Computed values

* TaSnS3Te (space group P3m1): SCAN+rVV10 E$_{form}$ -0.57 eV per atom
* CsScS$_2$ (space group R$\bar{3}$m, no. 166): DFT-LDA hole conductivity effective mass (directional harmonic mean) 0.461 m₀, Hill shear modulus 35.23 GPa, VRH-averaged elastic modulus E 88.11 GPa, C$_{11}$ 101.8 GPa, C$_{12}$ 30.23 GPa